{"formula": "(100) AgAu3 surface", "sg": "I4/mmm, #139", "case": "4.1 Å slab", "xc": "r2SCAN+SOC", "remark": "doubtful: it includes the strain energy of another functional's geometry", "surface formation energy [J/m^2]": 1.12}